## NbWRe (Cmmm, no. 65), 1 + 1 superlattice
DFT-PBEsol results
near-Fermi-level density of states (DOS, window half-width ≈ 0.4 eV): 0.562 states/eV per atom

## rock-salt AlP (Fm-3m)
SCAN results
near-Fermi-level density of states (DOS, window half-width ≈ 0.4 eV): 0.267 states/eV per atom

## WSiGe (P4/mmm, no. 123), 1 + 1 superlattice
WC results
near-Fermi-level density of states (DOS, window half-width ≈ 0.4 eV): 0.217 states/eV per atom

## Ta2Nb2CN2 (Pmm2, no. 25), 2 + 2 superlattice
DFT-PBE results
remark: doubtful: the k-mesh, or the interpolation on it, may be too coarse
near-Fermi-level density of states (DOS, window half-width ≈ 0.4 eV): 0.413 states/eV per atom

## TiZrN2 (P-6m2)
DFT (r2SCAN) results
near-Fermi-level density of states (DOS, window half-width ≈ 0.4 eV): 0.294 states/eV per atom

## Zr2MoWGe4Si4 (Pmm2), 1 + 1 superlattice
DFT-PBE results
near-Fermi-level density of states (DOS, window half-width ≈ 0.4 eV): 0.394 states/eV per atom

## Ag2CuAuPd2Sn2 (Pm, no. 6), 1 + 1 superlattice
DFT-PBEsol results
near-Fermi-level density of states (DOS, window half-width ≈ 0.4 eV): 0.352 states/eV per atom

## PdNiSiGe (Pm, no. 6), 1 + 1 superlattice
DFT-PBEsol results
near-Fermi-level density of states (DOS, window half-width ≈ 0.4 eV): 0.288 states/eV per atom

## SrGaSi (Pmna, no. 53), 2 + 2 superlattice
DFT-PBE results
near-Fermi-level density of states (DOS, window half-width ≈ 0.4 eV): 0.448 states/eV per atom

## Ti4Si2PbGe (Pmmm, no. 47), 2 + 2 superlattice
DFT-PBE results
remark: doubtful: the cells may differ in a second way, such as a distortion that only some of them made, so their differences needn't come from the stated change
near-Fermi-level density of states (DOS, window half-width ≈ 0.4 eV): 0.767 states/eV per atom

## NbWSSe3 (Pmm2, no. 25)
DFT (r2SCAN) results
near-Fermi-level density of states (DOS, window half-width ≈ 0.4 eV): 0.385 states/eV per atom

## CrMoN2 (P63/mmc, no. 194)
DFT (r2SCAN) results
near-Fermi-level density of states (DOS, window half-width ≈ 0.4 eV): 0.622 states/eV per atom

## WRuIr2 (Pmm2)
rSCAN results
near-Fermi-level density of states (DOS, window half-width ≈ 0.4 eV): 0.582 states/eV per atom

## MnP-type palladium monogermanide
DFT (r2SCAN) results
near-Fermi-level density of states (DOS, window half-width ≈ 0.4 eV): 0.260 states/eV per atom

## TiNbRu2 (P4/mmm)
DFT (LDA) results
near-Fermi-level density of states (DOS, window half-width ≈ 0.4 eV): 0.741 states/eV per atom

## TaNbVC2 (R3m, no. 160)
DFT (r2SCAN) results
near-Fermi-level density of states (DOS, window half-width ≈ 0.4 eV): 0.391 states/eV per atom

## WMoCo3Ni3 (P3m1, no. 156), 2 + 2 superlattice
DFT-PBE results
near-Fermi-level density of states (DOS, window half-width ≈ 0.4 eV): 0.977 states/eV per atom

## TiMoSe2S2 (P3m1, no. 156), 4 + 4 superlattice
DFT (LDA) results
near-Fermi-level density of states (DOS, window half-width ≈ 0.4 eV): 0.349 states/eV per atom

## dhcp aluminium
WC results
near-Fermi-level density of states (DOS, window half-width ≈ 0.4 eV): 0.417 states/eV per atom

## AuCuSn (I4/mmm)
DFT (r2SCAN) results
near-Fermi-level density of states (DOS, window half-width ≈ 0.4 eV): 0.293 states/eV per atom

## Ni2SnBi (P-6m2, no. 187), 3 + 3 superlattice
optB88-vdW results
near-Fermi-level density of states (DOS, window half-width ≈ 0.4 eV): 0.561 states/eV per atom

## MgCu2Si (P63/mmc, no. 194)
SCAN results
near-Fermi-level density of states (DOS, window half-width ≈ 0.4 eV): 0.182 states/eV per atom

## CuPt-ordered Ga2AsSb (R3m, no. 160)
PBEsol+D3 results
near-Fermi-level density of states (DOS, window half-width ≈ 0.4 eV): 0.056 states/eV per atom

## Sc2TaVAl2As2 (Pm, no. 6), 2 + 2 superlattice
optB86b-vdW results
near-Fermi-level density of states (DOS, window half-width ≈ 0.4 eV): 0.479 states/eV per atom